Calculated properties

Formula & Case & Functional & Net spin on the atom (in its Voronoi cell) [electrons] \\
\hline
corundum (Al2O3) & C(O)–Ga(Al), charge 0, spin 1, about C1 symmetry, nucleus: C with 1 Ga at 1.90 Å and 3 Al at 1.94 to 2.13 Å, part of the defect and with the most spin & r2SCAN on HSE06 geometries & 1.418 \\